DFT results

When SiGe [P-3m1] is calculated with PBEsol, the ΔE_f is 0.02 eV atom⁻¹. When Al2GaIn3Sb6 [Cm] is calculated with PBEsol, the ΔE_f is -0.08 eV atom⁻¹. We ran rSCAN on a sheet of W2ReS6 (remark: doubtful: it includes the strain energy of another functional's geometry) and found that its ΔE_f is -0.72 eV atom⁻¹. When AlSc2YN4 [I-4m2] is calculated with PET-OMAD-S (machine-learned potential), the ΔE_f is -1.66 eV atom⁻¹. When Sn3ZnS2Se2 [I4/mmm] is calculated with LAK (remark: doubtful: it includes the strain energy of another functional's geometry), the ΔE_f is -0.33 eV atom⁻¹. When AgAl [P-6m2] is calculated with PW91 (remark: doubtful: it includes the strain energy of another functional's geometry), the ΔE_f is -0.04 eV atom⁻¹. We ran r2SCAN on berlinite-type BPO4 (remark: doubtful: it includes the strain energy of another functional's geometry) and found that its ΔE_f is -2.50 eV atom⁻¹. We ran LDA on SnIn2Ti12Si [P-6m2] (remark: doubtful: it includes the strain energy of another functional's geometry) and found that its ΔE_f is -0.29 eV atom⁻¹. We ran r2SCAN on TaAgK2S4 [Fddd] and found that its ΔE_f is -1.21 eV atom⁻¹. We ran PBEsol on CdHfCs2Br6 [P-3m1] and found that its ΔE_f is -1.43 eV atom⁻¹. We ran rev-vdW-DF2 on Ti4SiC [Imma] (remark: doubtful: it includes the strain energy of another functional's geometry) and found that its ΔE_f is -0.30 eV atom⁻¹. We ran PBEsol on CoMoWB2 [Cmmm] and found that its ΔE_f is -0.45 eV atom⁻¹. When MnMgO2 [R-3m] is calculated with PBE (remark: not the ground state), the ΔE_f is -1.98 eV atom⁻¹. We ran MACE-MPA-0 (machine-learned potential) on CsCl-type AlTi and found that its ΔE_f is -0.27 eV atom⁻¹. Measurements on AlTi (P4/mmm) find a formation enthalpy of -17.4 kcal/mol, or -0.377 eV/atom (298 K). When GeBiSbTe4 [C2/m] is calculated with PBEsol (remark: doubtful: it includes the strain energy of another functional's geometry), the ΔE_f is 0.00 eV atom⁻¹. When Al2In2PAs2Sb [Pmm2] is calculated with PBE, the ΔE_f is -0.29 eV atom⁻¹.